Formula & System & Functional & Remark & Result \\
\hline
amorphous In-Ga-Zn oxide (In:Ga:Zn = 3:1:1) & In atom (bonded to 4 O at 2.01 to 2.08 Å), defect-free, quenched sample 5 & LAK on r²SCAN geometries & such values missed their lab check, which had only other elements; a learned potential made the glass & indium-115 quadrupolar coupling C_Q 252 MHz \\
amorphous ternary oxide containing indium and zinc in a mole ratio of 2 to 1 & In atom (bonded to 5 O; to 6 O without the defect; 3.78 Å from the defect) at an O vacancy (charge +2; the missing O was bonded to 3 In; nearest metals In at 2.0 Å, In at 2.0 Å, In at 2.2 Å, In at 3.4 Å and In at 3.4 Å) & HSE06 on r²SCAN geometries & such values missed their lab check, which had only other elements; a learned potential made the glass & indium-115 quadrupolar coupling C_Q 295 MHz \\
amorphous ternary oxide containing indium and gallium in a mole ratio of 1 to 2 & In atom (bonded to 5 O; to 6 O without the defect; 2.90 Å from the defect) at interstitial H (charge -1; as a hydroxyl; nearest metals Ga at 2.4 Å, Ga at 2.6 Å, In at 2.7 Å, Ga at 2.9 Å and In at 2.9 Å) & HSE06 on r²SCAN geometries & such values missed their lab check, which had only other elements; a learned potential made the glass; metals trap two of the electrons, and in HSE06 such forms are almost never as stable as charge +1; includes a lasting rearrangement of the glass & indium-115 quadrupolar coupling C_Q 404 MHz \\
amorphous ternary oxide containing indium and gallium in a mole ratio of 2 to 1 & In atom (bonded to 6 O at 2.12 to 2.57 Å), defect-free, quenched sample 4 & r²SCAN with semicore states & such values missed their lab check, which had only other elements; a learned potential made the glass & indium-115 quadrupolar coupling C_Q 200 MHz \\
amorphous In-Zn oxide (In:Zn = 5:1) & In atom (bonded to 5 O; to 6 O without the defect; 2.54 Å from the defect) at an O vacancy (charge +2; the missing O was bonded to 2 In and 1 Zn; nearest metals Zn at 2.3 Å, In at 2.5 Å, In at 2.9 Å, Zn at 3.2 Å and In at 3.2 Å) & r2SCAN meta-GGA & such values missed their lab check, which had only other elements; a learned potential made the glass; the sign means little, as η is near 1 & indium-115 quadrupolar coupling C_Q -231 MHz; EFG tensor asymmetry 0.90 \\
amorphous In-Ga-Zn oxide (In:Ga:Zn = 1:4:1) & In atom (bonded to 6 O; 3.40 Å from the defect) at interstitial H (charge +1; as a hydroxyl; nearest metals Ga at 2.4 Å, Zn at 2.5 Å, Ga at 3.1 Å, Ga at 3.2 Å and Ga at 3.3 Å) & LAK on r²SCAN geometries & such values missed their lab check, which had only other elements; a learned potential made the glass; includes a lasting rearrangement of the glass & indium-115 quadrupolar coupling C_Q -200 MHz \\
am-In$_2$O$_3$ & In atom (neighbours O at 2.14, 2.17, 2.18, 2.25 and 2.28 Å; H at 1.85 Å; nearest metal In at 3.21 Å; 1.85 Å from the defect) at interstitial H (charge -1; as H on metal; nearest metals In at 1.9 Å, In at 2.8 Å, In at 2.8 Å, In at 3.1 Å and In at 3.5 Å) & HSE06 on r²SCAN geometries & such values missed their lab check, which had only other elements; a learned potential made the glass; usually not the lowest form at this charge; the sign means little, as η is near 1 & indium-115 quadrupolar coupling C_Q 89 MHz; EFG tensor asymmetry 0.88 \\
amorphous multicomponent oxide with In, Ga and Zn cations in a mole ratio of 4:1:1 & In atom (bonded to 6 O; 3.64 Å from the defect) at an O vacancy holding one H (charge -1; as H on metal; the missing O was bonded to 3 In and 1 Zn; nearest metals In at 1.9 Å, Zn at 2.2 Å, In at 2.3 Å, In at 2.5 Å and Ga at 3.2 Å) & HSE06 on r²SCAN geometries & such values missed their lab check, which had only other elements; a learned potential made the glass; it may ionize in a larger cell; metals trap two of the electrons, and in HSE06 such forms are almost never as stable as charge +1 & indium-115 quadrupolar coupling C_Q 307 MHz \\
amorphous In-Ga-Zn oxide (In:Ga:Zn = 2:3:1) & In atom (bonded to 6 O at 2.16 to 2.28 Å), defect-free, quenched sample 3 & r²SCAN with semicore states & such values missed their lab check, which had only other elements; a learned potential made the glass; the sign means little, as η is near 1 & indium-115 quadrupolar coupling C_Q 176 MHz \\
a-InGaZnO$_4$ (low density, 5.53 g/cc) & In atom (bonded to 5 O; 3.72 Å from the defect) at an O vacancy with one H 2.6 Å away (charge -1; as H on metal; the missing O was bonded to 2 In and 1 Zn; the metals nearest to the vacant site are In at 1.5 Å, In at 1.9 Å, Zn at 3.3 Å, Zn at 3.4 Å and Zn at 3.5 Å) & HSE06 on r²SCAN geometries & such values missed their lab check, which had only other elements; a learned potential made the glass; the structure isn't a minimum in HSE06; metals trap two of the electrons, and in HSE06 such forms are almost never as stable as charge +1 & indium-115 quadrupolar coupling C_Q -196 MHz \\
amorphous multicomponent oxide with In, Ga and Zn cations in a mole ratio of 3:2:1 & In atom (bonded to 6 O; 2.55 Å from the defect) at interstitial H (charge +1; as a hydroxyl; nearest metals Ga at 2.4 Å, In at 2.6 Å, Ga at 2.7 Å, Ga at 2.7 Å and In at 3.2 Å) & HSE06 on r²SCAN geometries & such values missed their lab check, which had only other elements; a learned potential made the glass; the sign means little, as η is near 1 & indium-115 quadrupolar coupling C_Q 238 MHz \\
amorphous ternary oxide containing indium and gallium in a mole ratio of 1 to 5 & In atom (bonded to 6 O; to 5 O without the defect; 2.98 Å from the defect) at interstitial H (charge -1; as a hydroxyl; nearest metals In at 2.5 Å, Ga at 2.6 Å, Ga at 2.6 Å, In at 3.0 Å and Ga at 3.2 Å) & LAK on r²SCAN geometries & such values missed their lab check, which had only other elements; a learned potential made the glass; metals trap two of the electrons, and in HSE06 such forms are almost never as stable as charge +1 & indium-115 quadrupolar coupling C_Q 135 MHz \\
amorphous ternary oxide containing indium and zinc in a mole ratio of 1 to 2 & In atom (bonded to 6 O; 3.84 Å from the defect) at interstitial H (charge -1; as H on metal; nearest metals Zn at 1.6 Å, In at 2.2 Å, Zn at 2.4 Å, Zn at 3.1 Å and In at 3.3 Å) & HSE06 on r²SCAN geometries & such values missed their lab check, which had only other elements; a learned potential made the glass; usually not the lowest form at this charge & indium-115 quadrupolar coupling C_Q 106 MHz \\
amorphous ternary oxide containing indium and gallium in a mole ratio of 1 to 1 & In atom (bonded to 5 O; 2.76 Å from the defect) at interstitial H (charge -1; as a hydroxyl; nearest metals In at 2.5 Å, In at 2.5 Å, In at 2.6 Å, In at 2.8 Å and Ga at 3.0 Å) & LAK on r²SCAN geometries & such values missed their lab check, which had only other elements; a learned potential made the glass; metals trap two of the electrons, and in HSE06 such forms are almost never as stable as charge +1; includes a lasting rearrangement of the glass; the sign means little, as η is near 1 & indium-115 quadrupolar coupling C_Q -153 MHz \\
amorphous ternary oxide containing indium and gallium in a mole ratio of 3 to 1 & In atom (with a share of the trapped electrons; neighbours O at 2.11, 2.15, 2.15 and 2.21 Å; nearest metal In at 2.86 Å; 3.98 Å from the defect) at interstitial H (charge -1; as a hydroxyl; nearest metals In at 2.5 Å, In at 2.6 Å, In at 2.8 Å, In at 3.0 Å and In at 3.3 Å) & r2SCAN meta-GGA & such values missed their lab check, which had only other elements; a learned potential made the glass; it may ionize in a larger cell; metals trap two of the electrons, and in HSE06 such forms are almost never as stable as charge +1 & indium-115 quadrupolar coupling C_Q 238 MHz; EFG tensor asymmetry 0.58 \\
amorphous multicomponent oxide with In, Ga and Zn cations in a mole ratio of 1:2:1 & In atom (bonded to 5 O; 3.93 Å from the defect) at an O vacancy with one H 2.3 Å away (charge -1; as H on metal; the missing O was bonded to 1 In, 2 Ga and 1 Zn; the metals nearest to the vacant site are Ga at 1.6 Å, In at 1.7 Å, Ga at 2.5 Å, Zn at 2.6 Å and In at 3.7 Å) & LAK on r²SCAN geometries & such values missed their lab check, which had only other elements; a learned potential made the glass; metals trap two of the electrons, and in HSE06 such forms are almost never as stable as charge +1 & indium-115 quadrupolar coupling C_Q -265 MHz \\
amorphous multicomponent oxide with In, Ga and Zn cations in a mole ratio of 2:1:3 & In atom (bonded to 6 O; 3.94 Å from the defect) at an O vacancy holding two H (charge +2; as one H on metal and a hydroxyl; the missing O was bonded to 1 Ga and 3 Zn; nearest metals Zn at 1.9 Å, Zn at 2.0 Å, Zn at 2.3 Å, Ga at 3.1 Å and Zn at 3.4 Å) & LAK on r²SCAN geometries & such values missed their lab check, which had only other elements; a learned potential made the glass & indium-115 quadrupolar coupling C_Q 140 MHz \\
amorphous multicomponent oxide with In, Ga and Zn cations in a mole ratio of 1:3:2 & In atom (bonded to 6 O; 3.85 Å from the defect) at an O vacancy (charge 0; the missing O was bonded to 2 Ga and 2 Zn; nearest metals Zn at 1.5 Å, Ga at 1.5 Å, Zn at 2.3 Å, Ga at 2.3 Å and Ga at 3.5 Å) & r2SCAN meta-GGA & such values missed their lab check, which had only other elements; a learned potential made the glass & indium-115 quadrupolar coupling C_Q 176 MHz; EFG tensor asymmetry 0.52 \\
amorphous multicomponent oxide with In, Ga and Zn cations in a mole ratio of 1:3:6 & In atom (bonded to 6 O at 2.11 to 2.37 Å), defect-free, quenched sample 6 & LAK on r²SCAN geometries & such values missed their lab check, which had only other elements; a learned potential made the glass & indium-115 quadrupolar coupling C_Q 185 MHz \\
amorphous In-Zn oxide (In:Zn = 1:3) & In atom (bonded to 5 O; 3.84 Å from the defect) at an O vacancy holding one H (charge -1; as H on metal; the missing O was bonded to 2 In and 2 Zn; nearest metals Zn at 1.9 Å, In at 1.9 Å, Zn at 2.1 Å, In at 2.4 Å and Zn at 2.7 Å) & r2SCAN meta-GGA & such values missed their lab check, which had only other elements; a learned potential made the glass; it may ionize in a larger cell; metals trap two of the electrons, and in HSE06 such forms are almost never as stable as charge +1 & indium-115 quadrupolar coupling C_Q 204 MHz; EFG tensor asymmetry 0.86 \\
amorphous multicomponent oxide with In, Ga and Zn cations in a mole ratio of 5:1:3 & In atom (bonded to 5 O and 1 H; to 6 O without the defect; 2.03 Å from the defect) at an O vacancy holding one H (charge -1; as H on metal; the missing O was bonded to 4 In; nearest metals In at 1.8 Å, In at 1.9 Å, In at 2.1 Å, In at 2.8 Å and Ga at 3.7 Å) & r2SCAN meta-GGA & such values missed their lab check, which had only other elements; a learned potential made the glass; it may ionize in a larger cell; metals trap two of the electrons, and in HSE06 such forms are almost never as stable as charge +1 & indium-115 quadrupolar coupling C_Q -160 MHz; EFG tensor asymmetry 0.51 \\
amorphous In-Ga-Zn oxide (In:Ga:Zn = 10:1:1) & In atom (bonded to 4 O and 1 H; to 5 O without the defect; 1.99 Å from the defect) at an O vacancy with one H 2.6 Å away (charge -1; as H on metal; the missing O was bonded to 3 In; the metals nearest to the vacant site are In at 1.9 Å, In at 2.2 Å, In at 2.3 Å, In at 2.9 Å and Zn at 3.2 Å) & r2SCAN meta-GGA & such values missed their lab check, which had only other elements; a learned potential made the glass; it may ionize in a larger cell; metals trap two of the electrons, and in HSE06 such forms are almost never as stable as charge +1 & indium-115 quadrupolar coupling C_Q 130 MHz; EFG tensor asymmetry 0.88 \\
amorphous In-Zn oxide (In:Zn = 1:1) & In atom (bonded to 6 O; 2.65 Å from the defect) at interstitial H (charge -1; as a hydroxyl; nearest metals In at 2.5 Å, In at 2.7 Å, In at 2.8 Å, In at 2.8 Å and In at 3.1 Å) & HSE06 on r²SCAN geometries & such values missed their lab check, which had only other elements; a learned potential made the glass; it may ionize in a larger cell; metals trap two of the electrons, and in HSE06 such forms are almost never as stable as charge +1 & indium-115 quadrupolar coupling C_Q 146 MHz \\